DFT results

crystal & space group & case & theory & remark & LTC at 300 K with the defect modelled as massless and altering only the interatomic force constants [W m-1 K-1] \\
\hline
3C-silicon carbide & F-43m & Cl_i defect, N_defect = 1e20 cm^-3, charge state +1, free-carrier scattering omitted & HSE06 (partly with r2SCAN force constants) + T-matrix and Boltzmann transport & the same calculation in r2SCAN missed its lab check on dopants that give free carriers; the defect's scattering is probably a little low; may not be converged in the phonon mesh; from a small supercell, whose images affect the defect strongly & 324 \\